Calculated properties

| crystal | symmetry | system | method | result |
|---|---|---|---|---|
| VO | #59 | temperature: 300 | Boltzmann equation in the hybrid HSE06 | mean ratio of phonon linewidth to phonon frequency at room temperature from the Boltzmann equation with HSE06 force constants 0.60 %; coherence fraction κ_C/κ_L at room temperature (HSE06, BTE) 0.00 % |
| WMoGe2As2 | #8 | temperature: 300 | Boltzmann equation in the hybrid HSE06 | mean ratio of phonon linewidth to phonon frequency at room temperature from the Boltzmann equation with HSE06 force constants 0.26 %; coherence fraction κ_C/κ_L at room temperature (HSE06, BTE) 0.21 % |
| Mg3NiO4 | #221 | temperature: 300 | Boltzmann equation in the hybrid HSE06 | mean ratio of phonon linewidth to phonon frequency at room temperature from the Boltzmann equation with HSE06 force constants 0.92 %; coherence fraction κ_C/κ_L at room temperature (HSE06, BTE) 1.66 % |
| K6CaCl8 | #225 | temperature: 300 | Boltzmann equation in the hybrid HSE06 | mean ratio of phonon linewidth to phonon frequency at room temperature from the Boltzmann equation with HSE06 force constants 5.28 % |